bare rutile SnO2(110), ordered monolayer of the carboxylic acid C13H26O2 (R-COOH → RCOO* + H*, R = dodecyl, H* on a surface anion), 2.33 molecules per nm², 1 per cell by rev-vdW-DF2 (remark: sensitive to the slab's thickness) => no. of gauche bonds in tails 0 per cell, average number of bonds between adsorbate and surface, Nb 2 per molecule, mean bond length between adsorbate O and surface Sn 2.17 Å
pristine GaN(10-10), ordered monolayer of the phosphonic acid C11H26NO3P (R-PO(OH)2 → RPO3H* + H*, R = 11-aminoundecyl, H* on a surface anion), 4.06 molecules per nm², 2 per cell by rev-vdW-DF2 (remark: protons moved, so the layer isn't quite the equation's product) => no. of gauche bonds in tails 0 per cell, average number of bonds between adsorbate and surface, Nb 1.5 per molecule, mean bond length between adsorbate O and surface Ga 1.86 Å
bare Re(0001), ordered monolayer of the carboxylic acid C5H10O2 (R-COOH → RCOO* + ½ H2, R = butyl), 5.08 molecules per nm², 1 per cell by rev-vdW-DF2 => no. of gauche bonds in tails 0 per cell, average number of bonds between adsorbate and surface, Nb 2 per molecule, mean bond length between adsorbate O and surface Re 2.13 Å
pristine (111) facet of Ir, ordered monolayer of the phosphonic acid C11H23O3P (R-PO(OH)2 → RPO3H* + ½ H2, R = undec-10-enyl), 5.24 molecules per nm², 1 per cell by rev-vdW-DF2 => no. of gauche bonds in tails 0 per cell, average number of bonds between adsorbate and surface, Nb 2 per molecule, mean bond length between adsorbate O and surface Ir 2.16 Å
Si(110), with one H on each top Si atom, ordered monolayer of the alkene C6H12 (Si-H* + R-CH=CH2 → Si-CH2CH2R*, R = butyl), 4.79 molecules per nm², 2 per cell by rev-vdW-DF2 => no. of gauche bonds in tails 0 per cell, average number of bonds between adsorbate and surface, Nb 1 per molecule, mean bond length between adsorbate C and surface Si 1.92 Å
pristine AlN(10-10), ordered monolayer of the alcohol C18H38O (R-OH → RO* + H*, R = octadecyl, H* on a surface anion), 3.24 molecules per nm², 1 per cell by rev-vdW-DF2 => no. of gauche bonds in tails 0 per cell, average number of bonds between adsorbate and surface, Nb 1 per molecule, d(O_mol–Al_surf) 1.76 Å
bare rutile GeO2(110), ordered monolayer of the carboxylic acid C5H10O2 (R-COOH → RCOO* + H*, R = butyl, H* on a surface anion), 2.8 molecules per nm², 1 per cell by rev-vdW-DF2 (remark: sensitive to the slab's thickness) => no. of gauche bonds in tails 0 per cell, average number of bonds between adsorbate and surface, Nb 2 per molecule, mean bond length between adsorbate O and surface Ge 2.02 Å
bare α-Al2O3(1-102), ordered monolayer of the sulfonic acid C8H18O3S (R-SO3H → RSO3* + H*, R = octyl, H* on a surface anion), 4.11 molecules per nm², 1 per cell by rev-vdW-DF2 => no. of gauche bonds in tails 0 per cell, average number of bonds between adsorbate and surface, Nb 2 per molecule, mean bond length between adsorbate O and surface Al 1.90 Å